formula	symmetry	functional	remark	bulk modulus divided by modulus of rigidity	speed of longitudinal sound waves [km/s]	speed of sound (transverse waves) [km/s]	average sound velocity [km/s]	Debye temperature θD [K]	minimum lattice thermal conductivity κ_min [W/mK]
orthorhombic Al2GaFe3	Pmmm, #47	DFT-r2SCAN	metallic, and in good metals electrons carry most of the heat	1.65	6.23	3.61	4.00	512	1.4
rhombohedral Ir2Se3	R-3c, #167	DFT-r2SCAN	-	1.94	4.84	2.68	2.98	332	0.79
orthorhombic GaLa4Si3	Pmm2, #25	DFT-r2SCAN	metallic, and in good metals electrons carry most of the heat	1.52	4.65	2.75	3.05	305	0.64
orthorhombic Pd4Ge	Cmmm, #65	DFT-r2SCAN	metallic, and in good metals electrons carry most of the heat	3.22	4.70	2.20	2.48	294	0.80
leucophane (BeCaNaSi2O6F)	-	DFT-r2SCAN	-	1.78	7.74	4.38	4.88	647	1.8
tetragonal Mg4YS5	I4/mmm, #139	DFT-r2SCAN	metallic, and in good metals electrons carry most of the heat	1.78	6.70	3.79	4.22	474	1.1
Ti2Rh3Pt3	Pmmm	DFT-r2SCAN	metallic, and in good metals electrons carry most of the heat	1.79	5.65	3.20	3.55	435	1.1
monoclinic Ir2O2F3	C2/c, #15	DFT-r2SCAN	metallic, and in good metals electrons carry most of the heat	2.64	4.67	2.34	2.63	348	1.0
BaCuPdF6	C2	DFT-r2SCAN	-	4.47	3.98	1.65	1.87	219	0.63
Nb6RhGa	Pm-3	DFT-r2SCAN	metallic, and in good metals electrons carry most of the heat	2.30	5.85	3.07	3.43	396	1.0
triclinic In6HgTe4	P-1, #2	r2SCAN+rVV10	metallic, and in good metals electrons carry most of the heat	3.06	2.73	1.30	1.46	140	0.30
trigonal Ti6CO2	P-31m, #162	DFT-r2SCAN	metallic, and in good metals electrons carry most of the heat	2.48	7.81	4.00	4.48	577	1.6
monoclinic C4H2KN3O	P21/c, #14	r2SCAN+rVV10	-	3.27	4.21	1.96	2.21	278	0.81
orthorhombic Ga4Cu4Ti3	Immm, #71	DFT-r2SCAN	metallic, and in good metals electrons carry most of the heat	1.71	5.74	3.29	3.65	449	1.2
tetragonal PtMoNb6	I4/mmm, #139	DFT-r2SCAN	metallic, and in good metals electrons carry most of the heat	3.06	5.37	2.56	2.88	332	0.87
CaFe2Ti2(PO4)6	R3	r2SCAN+U	-	1.18	6.45	4.07	4.48	574	1.5
monoclinic Cr4K2O13	Pc, #7	DFT-r2SCAN	-	1.92	3.17	1.76	1.96	232	0.59
tetragonal MgFr2F4	I4/mmm, #139	DFT-r2SCAN	-	1.84	2.92	1.64	1.82	202	0.48
tetragonal RhCrAlO6	P42nm, #102	DFT-r2SCAN	-	2.09	8.55	4.62	5.15	723	2.2
hexagonal SnPdNd	P-62m, #189	DFT-r2SCAN	metallic, and in good metals electrons carry most of the heat	2.11	4.19	2.26	2.52	264	0.60
tetragonal Sn3La5	I4/mcm, #140	DFT-r2SCAN	metallic, and in good metals electrons carry most of the heat	2.57	3.25	1.64	1.84	170	0.35
rhombohedral YCaAsS	R3m, #160	DFT-r2SCAN	-	1.42	5.64	3.40	3.76	387	0.83
tetragonal SnPtNiO6	P42nm, #102	r2SCAN+U	-	2.26	5.70	3.00	3.36	449	1.3
orthorhombic Mo3Lu2O12	-	DFT-r2SCAN	-	1.64	3.74	2.17	2.41	264	0.61
C12H6MnN2O4	C2/c	r2SCAN+rVV10	-	2.20	4.49	2.39	2.67	351	1.0
orthorhombic Cu2PtSc2	Immm, #71	DFT-r2SCAN	metallic, and in good metals electrons carry most of the heat	3.51	4.50	2.04	2.30	270	0.74
orthorhombic Pt5Pd2Rh	Fmmm, #69	DFT-r2SCAN	metallic, and in good metals electrons carry most of the heat	2.90	4.44	2.16	2.42	292	0.80
monoclinic Pt2CaSr3	C2/m, #12	DFT-r2SCAN	metallic, and in good metals electrons carry most of the heat	1.96	2.92	1.61	1.80	164	0.32
monoclinic AlInTe3	Cc, #9	r2SCAN+rVV10	-	1.68	3.03	1.75	1.94	178	0.35
orthorhombic IrTbSi	Pnma, #62	DFT-r2SCAN	metallic, and in good metals electrons carry most of the heat	2.05	4.62	2.51	2.80	318	0.78
monoclinic C14H14CoN8O2	P21/c, #14	r2SCAN+rVV10	-	1.98	3.97	2.18	2.43	341	1.0
rhombohedral BiLa3O6	R-3, #148	DFT-r2SCAN	-	2.94	5.13	2.48	2.79	316	0.81